| Compound | Case | Functional | Remark | Binding energy of the Ru 3d5/2 photoemission line (zero at the Fermi level, calibrated using one measured line) [eV] | Ru 3d5/2 binding energy shift relative to the substrate peak [eV] |
|---|---|---|---|---|---|
| uncovered (0001) face of ruthenium | surface Ru atom (bonded to 9 Ru, and to 2 C of the adsorbate; level with the adsorbate-free surface's top heavy atom; one of 2 alike) beside intact adsorbed MgCp2, θ = 0.99 nm⁻² | RPBE ΔSCF on r2SCAN+rVV10 geometries | its lab check passed, but had no case like this; partly dissociated, with a bond stretched by over 18% | 279.74 | -0.25 |